When a (001)-oriented surface of CuC2S2O6F6 (Cu(OTf)2) (space group P-1, no. 2) (top layer 2 F, then F) is calculated with r2SCAN+rVV10, the cleavage energy per unit area is 11.0 meV Å⁻² and the scalar surface stress ½ Tr f (positive if tensile) is 0.0 N/m.
We ran r2SCAN+rVV10 on Zr3Te2(001) (space group I4/mmm, no. 139) (top layer Te, then Zr) and found that its cleavage energy per unit area is 28.5 meV Å⁻² and its scalar surface stress ½ Tr f (positive if tensile) is 0.1 N/m.
When Ta2CSe2(0001) (space group P-3m1, no. 164) (top layer Se, then Ta) is calculated with r2SCAN+rVV10, the cleavage energy per unit area is 26.0 meV Å⁻² and the scalar surface stress ½ Tr f (positive if tensile) is 0.0 N/m.
When the (0001) surface of Ge2Sb2Se5 (space group P-3m1) (ending in Se over Sb) is calculated with r2SCAN+rVV10, the cleavage energy per unit area is 20.0 meV Å⁻² and the scalar surface stress ½ Tr f (positive if tensile) is 0.1 N/m.
When the (0001) surface of rhombohedral graphite (C) (space group R-3m) (ending in C over C) is calculated with r2SCAN+rVV10, the cleavage energy per unit area is 26.0 meV Å⁻² and the scalar surface stress ½ Tr f (positive if tensile) is 0.0 N/m.
We ran r2SCAN+rVV10 on C6H4AgN5(011) (space group P-1, no. 2) (top layer H, then CH, CH, C and CN) and found that its cleavage energy per unit area is 16.6 meV Å⁻² and its scalar surface stress ½ Tr f (positive if tensile) is 0.2 N/m.
When Cd(NH3)2B6O10N2H6(010) (space group Fdd2, no. 43) (top layer H, then 2 H, N, H, H and N) is calculated with r2SCAN+rVV10, the cleavage energy per unit area is 71.0 meV Å⁻² and the scalar surface stress ½ Tr f (positive if tensile) is 0.1 N/m.
When the (010) surface of Nd2Te5 (space group Cmcm) (ending in 2 Te over Nd and Te) is calculated with r2SCAN+rVV10, the cleavage energy per unit area is 22.5 meV Å⁻² and the scalar surface stress ½ Tr f (positive if tensile) is 0.0 N/m.
We ran r2SCAN+U+rVV10 on a (001)-oriented surface of TiCl3 (titanium(III) chloride) (space group C2/c, no. 15) (top layer 3 Cl, then 2 Ti, pattern: 2 of 2 that end so) and found that its cleavage energy per unit area is 12.8 meV Å⁻² and its scalar surface stress ½ Tr f (positive if tensile) is 0.0 N/m.
We ran r2SCAN+rVV10 on the (100) surface of SnGeS3 (space group P21/c) (ending in S over Ge) and found that its cleavage energy per unit area is 21.3 meV Å⁻² and its scalar surface stress ½ Tr f (positive if tensile) is 0.1 N/m.
We ran r2SCAN+rVV10 on Bi3SbTe6(0001) (space group R-3m, no. 166) (top layer 4 Te, then Bi3Sb) and found that its cleavage energy per unit area is 19.8 meV Å⁻² and its scalar surface stress ½ Tr f (positive if tensile) is 0.2 N/m.
We ran r2SCAN+rVV10 on the (100) surface of Y(NO3)3 (space group P21/c) (ending in O over O and N) and found that its cleavage energy per unit area is 15.5 meV Å⁻² and its scalar surface stress ½ Tr f (positive if tensile) is 0.0 N/m.
We ran r2SCAN+rVV10 on a (0001)-oriented surface of AsSe (arsenic monoselenide) (space group P-3m1, no. 164) (top layer Se, then As, Se, As, Se and As) and found that its cleavage energy per unit area is 21.1 meV Å⁻² and its scalar surface stress ½ Tr f (positive if tensile) is 0.2 N/m.
We ran DFT (r2SCAN) on the (20-1) surface of Fe2VSe4 (space group C2/m) (ending in Se over Se and Fe) and found that its cleavage energy per unit area is 7.6 meV Å⁻² and its scalar surface stress ½ Tr f (positive if tensile) is 0.2 N/m.
When Ba4InO(010) (space group Cmcm, no. 63) (top layer 2 Ba, then In) is calculated with r2SCAN+rVV10, the cleavage energy per unit area is 50.2 meV Å⁻² and the scalar surface stress ½ Tr f (positive if tensile) is 0.6 N/m.
We ran r2SCAN+rVV10 on SrAs2O4(100) (space group C2, no. 5) (top layer 2 As, then 2 O) and found that its cleavage energy per unit area is 13.4 meV Å⁻² and its scalar surface stress ½ Tr f (positive if tensile) is 0.0 N/m.
We ran r2SCAN+rVV10 on the (0001) surface of 2H-WS2 (space group P63/mmc) (ending in S over W) and found that its cleavage energy per unit area is 24.1 meV Å⁻² and its scalar surface stress ½ Tr f (positive if tensile) is 0.0 N/m.
When BiSb2Te4(0001) (space group R-3m, no. 166) (top layer Te, then Sb) is calculated with r2SCAN+rVV10, the cleavage energy per unit area is 23.2 meV Å⁻² and the scalar surface stress ½ Tr f (positive if tensile) is 0.5 N/m.
When C20H12Cd3N14S6(11-1) (space group P-1, no. 2) (top layer S, then S and HS) is calculated with r2SCAN+rVV10, the cleavage energy per unit area is 15.2 meV Å⁻² and the scalar surface stress ½ Tr f (positive if tensile) is 0.1 N/m.
When As2SO6(001) (space group P21212, no. 18) (top layer 2 O, then As2S) is calculated with r2SCAN+rVV10, the cleavage energy per unit area is 23.5 meV Å⁻² and the scalar surface stress ½ Tr f (positive if tensile) is 0.0 N/m.
We ran r2SCAN+rVV10 on the (001) surface of PtGe2Te2Se2 (space group C2/m) (ending in Se over GeTe) and found that its cleavage energy per unit area is 22.0 meV Å⁻² and its scalar surface stress ½ Tr f (positive if tensile) is 0.3 N/m.
When a (010)-oriented surface of SnO (stannous oxide) (space group Pca21, no. 29) (top layer Sn, then O) is calculated with r2SCAN+rVV10, the cleavage energy per unit area is 25.0 meV Å⁻² and the scalar surface stress ½ Tr f (positive if tensile) is -0.1 N/m.
When GeAsSe(100) (space group C2/m, no. 12) (top layer Se, then As) is calculated with r2SCAN+rVV10, the cleavage energy per unit area is 23.6 meV Å⁻² and the scalar surface stress ½ Tr f (positive if tensile) is -0.1 N/m.
When the (001) surface of BaSb2F12 (space group P-1) (ending in F over F and F) is calculated with r2SCAN+rVV10, the cleavage energy per unit area is 17.9 meV Å⁻² and the scalar surface stress ½ Tr f (positive if tensile) is 0.1 N/m.